Q: What does PET-OMat-S+D3(BJ) (machine-learned potential) give for monoclinic InSb3Se2Te4 (space group Pm)?
A: The volume per atom is 29.2 Å^3/atom.